Ga<sub>3</sub>PdMg<sub>3</sub> (C2/m) by DFT-r2SCAN -> average QTAIM charge of Mg 1.55 e, average QTAIM charge of Pd -1.68 e, average QTAIM charge of Ga -0.99 e
Rh<sub>5</sub>MoV<sub>6</sub> (P2/m) by DFT-r2SCAN -> V–V nearest-neighbor distance 2.44 Å, minimum V–Rh interatomic distance 2.51 Å, minimum V–Mo interatomic distance 2.62 Å
La2MgPd4Ge3 (P-4m2) by DFT-r2SCAN -> wavelength of the reflectance dip 400 nm, dip reflectance 36 %
AmBr<sub>2</sub>F (Cm) by r²SCAN+rVV10 -> b-axis electron effective mass 9.0 m₀, out-of-plane (⊥ ab) electron effective mass m* 24 m₀, conduction-band effective mass along a 44 m₀